Simulation summary

| crystal | space group | case | theory | substitutional energy [eV] |
|---|---|---|---|---|
| Cd4Mg3S6Se | Cm, no. 8 | point defect In_Cd (site 1 of 4), 1/8 substitution | r2SCAN+rVV10 | 1.18 |